Calculated properties

Compound	Symmetry	System	Theory	d(Ni–As) to the closest As atom [angstrom]	Bond-stretching force constant k between Ni and its nearest As neighbor [eV/Å²]	d(Ni–As) for the 2nd–4th nearest As atoms [angstrom]	Ni–As stretching force constant for the 2nd to 4th nearest As atoms [eV/Å²]
cubic BAs	F-43m	Ni on B's site, charge -1, 2 unpaired electrons	r2SCAN	2.20	11.7	2.21	10.6